DFT results

CrTi<sub>2</sub>HfC<sub>2</sub>N<sub>2</sub> in Cm, 2 + 2 superlattice; WC; density of states within about 0.4 eV of the Fermi level: 0.321 states/eV per atom; spin polarisation near the Fermi level: 0.31 %; largest spin moment on one atom: 1.888 μB